DFT results

HSE06 run on Mg₂TiIr₅B₂ in P4/mbm, #127, Ta substituting for Ti (TaTi), 1 out of 4 finished: D(E) averaged from about 0.4 eV below to about 0.4 eV above E_F = 0.145 states/eV per atom